Q: What does HSE give for MgWO4 in P21/c?
A: The average W-site bond length (4 nearest neighbors) is 1.765 Å.